{"compound": "monoclinic Cd(NO3)Br", "space_group": "Cc", "method": "r²SCAN+rVV10", "density ρ [g cm⁻³]": 3.98, "cohesive energy [eV/atom]": 3.38}
{"compound": "CdSbS2Br", "space_group": "C2/m", "method": "r²SCAN+D4", "density ρ [g cm⁻³]": 5.08, "energy above the lowest-energy combination of other phases [meV/atom]": -15}
{"compound": "trigonal Sr2OF2", "space_group": "P-3m1", "method": "DFT (r2SCAN)", "density ρ [g cm⁻³]": 4.60, "energy above the lowest-energy combination of other phases [meV/atom]": 53, "cohesive energy [eV/atom]": 5.32}
{"compound": "hexagonal BaPd2Cd3", "space_group": "P6/mmm", "system": "nonmagnetic calculation", "method": "DFT (r2SCAN)", "density ρ [g cm⁻³]": 8.18, "cohesive energy [eV/atom]": 2.71, "density of states at the Fermi level [per eV per atom]": 0.587}
{"compound": "monoclinic Sr2Sb2O2Se3", "space_group": "C2/m", "method": "r²SCAN+rVV10", "density ρ [g cm⁻³]": 5.42, "energy above the lowest-energy combination of other phases [meV/atom]": -19, "cohesive energy [eV/atom]": 4.29}
{"compound": "Na2PdCl4", "space_group": "P4/mmm", "method": "r²SCAN+rVV10", "density ρ [g cm⁻³]": 3.03, "energy above the lowest-energy combination of other phases [meV/atom]": 33, "cohesive energy [eV/atom]": 3.21}
{"compound": "KNb(BO3)2", "space_group": "R-3c", "method": "r²SCAN+rVV10", "density ρ [g cm⁻³]": 3.38, "energy above the lowest-energy combination of other phases [meV/atom]": 32, "cohesive energy [eV/atom]": 6.45}
{"compound": "tetragonal Cs2SeBr2Cl4", "space_group": "I4/mmm", "method": "r²SCAN+rVV10", "density ρ [g cm⁻³]": 3.85, "energy above the lowest-energy combination of other phases [meV/atom]": 3, "cohesive energy [eV/atom]": 2.72}
{"compound": "orthorhombic Ca2NbO3N", "space_group": "Pca21", "method": "DFT (r2SCAN)", "density ρ [g cm⁻³]": 4.12, "energy above the lowest-energy combination of other phases [meV/atom]": 15, "cohesive energy [eV/atom]": 6.14}
{"compound": "rhombohedral PbCdF6", "space_group": "R-3", "method": "DFT (r2SCAN)", "density ρ [g cm⁻³]": 5.77, "energy above the lowest-energy combination of other phases [meV/atom]": -21, "cohesive energy [eV/atom]": 3.39}
{"compound": "trigonal LiMg2Sn2", "space_group": "P-3m1", "method": "DFT (r2SCAN)", "density ρ [g cm⁻³]": 3.93, "cohesive energy [eV/atom]": 2.41, "density of states at the Fermi level [per eV per atom]": 0.448}
{"compound": "InP3", "space_group": "R-3m", "method": "DFT (r2SCAN)", "density ρ [g cm⁻³]": 4.23, "cohesive energy [eV/atom]": 3.28, "density of states at the Fermi level [per eV per atom]": 0.10}
{"compound": "orthorhombic SrGeSeS", "space_group": "Cmc21", "method": "r²SCAN+rVV10", "density ρ [g cm⁻³]": 4.57, "energy above the lowest-energy combination of other phases [meV/atom]": 20, "cohesive energy [eV/atom]": 4.32}
{"compound": "tetragonal ScMgSn2", "space_group": "P4/mmm", "method": "DFT (r2SCAN)", "density ρ [g cm⁻³]": 5.61, "energy above the lowest-energy combination of other phases [meV/atom]": 62, "cohesive energy [eV/atom]": 3.45, "density of states at the Fermi level [per eV per atom]": 0.54}
{"compound": "orthorhombic ordered Sn0.5Ge0.5Cl2", "space_group": "Amm2", "method": "r²SCAN+rVV10", "density ρ [g cm⁻³]": 2.72, "energy above the lowest-energy combination of other phases [meV/atom]": 166, "cohesive energy [eV/atom]": 3.05}
{"compound": "hexagonal RbGe3TaO9", "space_group": "P-6c2", "method": "r²SCAN+rVV10", "density ρ [g cm⁻³]": 4.79, "energy above the lowest-energy combination of other phases [meV/atom]": 33, "cohesive energy [eV/atom]": 5.60}